Compound & Symmetry & Case & Method & Remark & ω$_{max}$(Γ) [cm^-1] \\
\hline
W$_2$MoN$_3$ & P$\bar{6}$m2, hexagonal & (0001)-plane biaxial strain: +2% & PET-MAD-S 1.6 (machine-learned potential) & without LO-TO splitting & 495 \\
rock-salt HfC & Fm$\bar{3}$m, cubic & -1% [001] uniaxial strain & PET-MAD-S 1.6 (machine-learned potential) & without LO-TO splitting & 443 \\
InAlPAs & Pmm2, orthorhombic & in the unit cell of InGaPAs & PBEsol & without LO-TO splitting & 401 \\
ordered Hg$_{0.25}$Zn$_{0.75}$S & P3m1, trigonal & (0001)-plane biaxial strain: -1.5% & PBE & without LO-TO splitting & 327 \\
BAlSb2 & P3m1 & - & PET-OMat-S (machine-learned potential) & without LO-TO splitting & 512 \\
L10 AuAg & P4/mmm, tetragonal & +3% [100] uniaxial strain & EAM (force field) & without LO-TO splitting & 157 \\
Ti$_4$Ir$_7$Co & C2/m, monoclinic & - & PET-OMat-S (machine-learned potential) & without LO-TO splitting & 315 \\
L12 PdCu$_3$ & - & - & PBEsol & without LO-TO splitting & 250 \\
TiMo$_6$ & Fmmm, orthorhombic & - & EAM (force field) & without LO-TO splitting & 287 \\
rock-salt HfN & Fm$\bar{3}$m, cubic & - & PBEsol & without LO-TO splitting & 511 \\
Au$_4$Ag$_5$In$_3$ & P3m1, trigonal & - & PET-OMat-S (machine-learned potential) & without LO-TO splitting & 135 \\
Co$_4$InZn & P$\bar{6}$m2, hexagonal & - & PET-OMat-S (machine-learned potential) & without LO-TO splitting & 283 \\